DFT results

- ZrHfSnSe6 [P3m1]: LDA heat of formation -1.0 eV per atom
- orthorhombic Tl₃NbP₂Cl₂ [Fmm2, #42]: MS2 (remark: doubtful: it includes the strain energy of another functional's geometry) heat of formation -0.3 eV per atom
- monoclinic Mn₇Ga₂O₆ [C2/m, #12]: r²SCAN heat of formation -1.4 eV per atom
- trigonal HfPt₃Se₆Te₂ [P3m1, #156]: rev-vdW-DF2 heat of formation -0.6 eV per atom
- tetragonal La₂Li₃AlGa₄ [P4̄m2, #115]: SCAN+rVV10 (remark: doubtful: it includes the strain energy of another functional's geometry) heat of formation -0.5 eV per atom
- monoclinic AgCl₄ [C2/m, #12]: rev-vdW-DF2 heat of formation -0.3 eV per atom
- tetragonal PbGe₇ [P4̄m2, #115]: AM05 (remark: doubtful: it includes the strain energy of another functional's geometry) heat of formation 0.1 eV per atom
- triclinic Cd₂Si₂PAs₃ [P1, #1], P1 chemical order, 58% hetero-pairs: HSE (remark: doubtful: it includes the strain energy of another functional's geometry) heat of formation -0.1 eV per atom
- CdZn7S5Se3 [P3m1]: r²SCAN heat of formation -0.9 eV per atom
- Zr3S2SeTe3 [R3]: LDA (remark: doubtful: it includes the strain energy of another functional's geometry) heat of formation -1.2 eV per atom
- tetragonal Ti₂CoPt₂CuAl₂ [P4̄m2, #115]: PET-OMat-S (machine-learned potential) (remark: not the ground state) heat of formation -0.7 eV per atom
- As4SeS [P-3m1]: LDA (remark: doubtful: it includes the strain energy of another functional's geometry) heat of formation -0.1 eV per atom